Computed values

The reaction O-H* + HfCp2Me2 → O-Hf(C5H5)2Me* + CH4 (HfCp2Me2 = bis(cyclopentadienyl)dimethylhafnium) on Cu<sub>2</sub>O(100) surface bearing 5.6 bridging OH groups per nm², representing the native oxide of copper (lateral cell area: 1.43 nm²) was studied in r²SCAN+rVV10, where its newly formed Hf-O bond length in the product equals 1.97 Å. Within r²SCAN+rVV10, the reaction O-H* + HfCp2Cl2 → O-Hf(C5H5)Cl2* + CpH (HfCp2Cl2 = dichlorobis(cyclopentadienyl)hafnium) on hydroxylated monoclinic ZrO<sub>2</sub> (-111) surface with a bridging OH density of 4.5 nm⁻² (lateral cell area: 1.33 nm²) (remark: other bonds change too) is found to have a newly formed Hf-O bond length in the product of 1.89 Å. The reaction Zr-O-H* + HfCl4 → Zr-O-HfCl3* + HCl (next cycle's ligand exchange; following O-H* + ZrCl4 → O-ZrCl3* + HCl and then O-ZrCl3* + H2O → O-ZrCl2(OH)* + HCl and then O-ZrCl2(OH)* + H2O → O-ZrCl(OH)2* + HCl and then O-ZrCl(OH)2* + H2O → O-Zr(OH)3* + HCl; the grafted Zr is bonded to one O and one OH of the surface) on α-cristobalite SiO2(101) with 4.9 single silanols per nm² (1.63 nm² cell) was studied in r²SCAN+rVV10, where its new Hf-O bond length in the product equals 2.11 Å. Within r²SCAN+rVV10, the reaction Hf(NMe2)4 → Hf(NMe2)3* + NMe2* (dissociative adsorption) on HfO<sub>2</sub> (amorphous, bare surface) (periodic cell with a 1.19 nm² cross section) (remark: one patch of a glass that a learned potential made) is found to have a newly formed Hf–O bond distance in the final state of 1.97 Å and a newly formed N–Hf bond distance in the final state of 2.04 Å. Within r²SCAN+rVV10, the reaction O-H* + HfCl4 → O-HfCl3* + HCl (first ligand exchange) on anatase TiO<sub>2</sub>(001) ALD starting surface with 4.7 terminal hydroxyls (OH) per nm² (1.28 nm² slab cell) is found to have a new Hf-O bond length in the product of 1.95 Å. Within r²SCAN+rVV10, the reaction O-H* + Hf(MeCp)2Me(OMe) → O-Hf(MeCp)2Me* + MeOH (Hf(MeCp)2Me(OMe) = methoxo(methyl)bis(methylcyclopentadienyl)hafnium) on a-Ta<sub>2</sub>O<sub>5</sub> with an OH site density of 4.7 sites/nm² (lateral cell area: 1.27 nm²) (remark: one patch of a glass that a learned potential made; the slab has a lower form) is found to have a newly formed Hf-O bond length in the product of 2.04 Å. Within r²SCAN+rVV10, the reaction O-H* + Hf(MeCp)2Me(OMe) → O-Hf(MeCp)2(OMe)* + CH4 (Hf(MeCp)2Me(OMe) = methoxo(methyl)bis(methylcyclopentadienyl)hafnium) on a-Al<sub>2</sub>O<sub>3</sub> with an OH site density of 7.2 sites/nm² (lateral cell area: 2.22 nm²) (remark: one patch of a glass that a learned potential made; the slab has a lower form) is found to have a newly formed Hf-O bond length in the product of 1.94 Å.